Compound	Symmetry	System	Method	Remark	Result
Al2InGa3As2N4	P1	-	PBEsol	-	conduction-band effective mass 0.12 m_0
TaNbC2	P-6m2	-	PET-OMat-S (machine-learned potential)	-	ΔE_f -0.2 eV atom⁻¹
W3Mo2C2P3	P3m1	Ta substituting for Mo (site 2 of 2), 16.7% Ta	r2SCAN	-	electronic DOS in a window of about ±0.4 eV centered on the Fermi energy 0.329 states/eV per atom
rock-salt lutetium monoselenide	Fm-3m	(110) facet, film thickness 9.8 Å	LDA	-	electronic DOS in a window of about ±0.2 eV centered on the Fermi energy 0.716 states/eV per atom
LiAgCo2O4	C2/m	-	PBEsol	-	conduction-band effective mass 0.90 m_0
PbSnI4	P2/m	-	PET-OMat-S+D3(BJ) (machine-learned potential)	-	K_0 13 GPa
Bi2O2Se (bismuth oxyselenide)	I4/mmm	neutral oxygen self-interstitial (O_i), 25-site supercell, all Δμ = 0 relative to the elemental phases	LDA	doubtful: it includes the strain energy of another functional's geometry	formation enthalpy -0.9 eV
HgZnF4	-	(100) surface slab, ~10 Å thick ({110} of the parent tetragonal lattice), outermost F replaced by Br	AM05	-	workfunction 5.8 eV